Computed values

## cubic diamond (C), O-Be pair ($\mathrm{O_{C}}$–$\mathrm{Be_{C}}$), charge -1, spin 1/2, about Cs symmetry, nucleus: C with 4 C at 1.48 to 1.55 Å, 1.48 Å from the atom with the most spin, mean of 2 alike
DD-PBE0 on HSE06 geometries results
¹³C isotropic hyperfine parameter a$_{iso}$: -26.4 MHz
dipolar part of the ¹³C hyperfine interaction, (A∥ − A$_{iso}$)/2: 1.10 MHz
site spin magnetisation (Voronoi-cell integration): -0.002 electrons

## 4H-SiC [No. 186], Rh substituting for Si ($\mathrm{Rh_{Si}}$), 4H polytype, charge -1, spin 1, on the hexagonal site of Si, about Cs symmetry, nucleus: C with 4 Si at 1.88 to 1.90 Å, 4.76 Å from the atom with the most spin
r²SCAN on HSE06 geometries results
remark: the ground state is unsure; in a test radical the isotropic part was over 25% off the all-electron value
¹³C isotropic hyperfine parameter a$_{iso}$: 9.99 MHz
dipolar part of the ¹³C hyperfine interaction, (A∥ − A$_{iso}$)/2: 1.07 MHz